Computed values

According to r²SCAN+rVV10//rev-vdW-DF2, adsorbed C2 on Rh(211) with preadsorbed CHC at 3.7 per nm² (1.07 nm² cell) (remark: the same calculation in rev-vdW-DF2 missed its lab check on clean surfaces; the slab's lower magnetic state isn't used) has a formation energy w.r.t. CH4(g) + H2(g) of 3.85 eV and a ΔE_ads relative to the clean surface (positive = weaker adsorption) of 1.26 eV.

According to HSE06+D3(BJ), a vacant O site near the amorphous Al2O3/monolayer WSe2 interface (5.5 Å into the amorphous Al2O3 from interface 2, at a site bonded to 3 Al, Fermi level at the VBM of monolayer WSe2, against O2 molecules) (remark: one site in one model; not checked against measurements) has a defect formation energy in charge state +1 of 5.36 eV and a defect formation energy in charge state 0 of 6.16 eV.

At the DFT (r2SCAN) level, interstitial oxygen near the interface between amorphous HfO2 and the underlying amorphous InGa3Zn2O8 (0.7 Å into the amorphous HfO2 from interface 1, bonded to 2 O at charge +2, bonded to 2 Hf + 2 Zn at charge -2, Fermi level at the VBM of amorphous InGa3Zn2O8, against O2 molecules) (remark: one site in one model; not converged with the cell's size; not checked against measurements) shows a defect formation energy in charge state +2 of -0.15 eV and a defect formation energy in charge state +1 of 0.15 eV.

According to HISS, a near-interface interstitial H atom in the pseudomorphic Al0.5Ga0.5N-on-GaN(0001) stack (2.7 Å into the GaN from interface 1, the Ga face, (0001), of GaN against Al0.5Ga0.5N, bonded to 1 N at charge +1, bonded to 3 Ga at charge -1, Fermi level at the VBM of GaN, against H2 molecules) (remark: one site in one model; its depth differs with its charge; not checked against measurements) has a defect formation energy in charge state -1 of 5.54 eV.